Simulation summary

Crystal; System; Method; Result
gas-phase abstraction Ru(CH2CHCHCH2)(PhEt) + F → Ru(cyclo[C(CHCH3)CHCHCHCHCH])(CH2CHCHCH2) + HF; PhEt: ethylbenzene; ωB97X-D3(BJ); "reacting C-H bond length in reactant 1 1.10 Å; BO_Mayer(C–H) of the reacting bond in reactant 1 0.94; q_Hirshfeld(Ru) in the first reactant 0.32 e; partial charge on the reacting carbon atom of the first reactant (Hirshfeld) -0.07 e"
gas-phase abstraction Si(CH3)3(N(CH3)2) + Br → Si(CH2)(CH3)2(N(CH3)2) + HBr; -; ωB97X-D3(BJ); "reacting C-H bond length in reactant 1 1.10 Å; BO_Mayer(C–H) of the reacting bond in reactant 1 0.92; partial charge on the reacting carbon atom of the first reactant (Hirshfeld) -0.24 e"
gas-phase abstraction Pt(MeCp)(CH3)3 + F → Pt(MeCp)(CH2)(CH3)2 + HF; -; ωB97X-D3(BJ); "reacting C-H bond length in reactant 1 1.10 Å; BO_Mayer(C–H) of the reacting bond in reactant 1 0.96; q_Hirshfeld(Pt) in the first reactant 0.49 e; partial charge on the reacting carbon atom of the first reactant (Hirshfeld) -0.22 e"
product complex of the gas-phase abstraction Rh(EtCp)(chd) + F → Rh(cyclo[CH2CHCHCHCHCH])(EtCp) + HF; "doublet; chd: 1,3-cyclohexadiene"; ωB97X-D3(BJ); "distance between the C and H atoms whose bond is broken in the reaction 2.30 Å; MBO(C–H) for the bond broken during the reaction 0.04; distance between the F and H atoms that become bonded in the reaction 0.95 Å; Mayer bond order (MBO) of the F–H bond created during the reaction 0.88"
the gas-phase abstraction SiH(N(CH3)2)3 + CH3 → Si(N(CH3)2)3 + CH4; -; ωB97X-D3(BJ); "length of the newly formed C–H bond in the second product 1.10 Å; Mayer bond order (MBO) of the newly formed C–H bond in the second product 1.00; Hirshfeld charge on C in the second product -0.17 e"
reactant-side complex along the gas-phase abstraction path from Ti(CH3)Cl3 + NH2 to Ti(CH2)Cl3 + NH3; multiplicity = 2; ωB97X-D3(BJ); "distance between the C and H atoms whose bond is broken in the reaction 1.09 Å; MBO(C–H) for the bond broken during the reaction 0.96; distance between the N and H atoms that become bonded in the reaction 2.33 Å; Mayer bond order (MBO) of the N–H bond created during the reaction 0.00"
product complex of the gas-phase abstraction Ru(acac)3 + OH → Ru(CH3C(O)CHC(CH2)O)(acac)2 + H2O; "triplet; acac: acetylacetonate"; ωB97X-D3(BJ); "distance between the C and H atoms whose bond is broken in the reaction 5.52 Å; MBO(C–H) for the bond broken during the reaction 0.00; distance between the O and H atoms that become bonded in the reaction 0.97 Å; Mayer bond order (MBO) of the O–H bond created during the reaction 0.98"
gas-phase abstraction Mo((CH3)3CN)2Cl2 + CH3 → Mo(CH3C(CH2)(CH3)N)((CH3)3CN)Cl2 + CH4; -; ωB97X-D3(BJ); "length of the newly formed C–H bond in the second product 1.10 Å; Mayer bond order (MBO) of the newly formed C–H bond in the second product 1.00; Hirshfeld charge on C in the second product -0.17 e"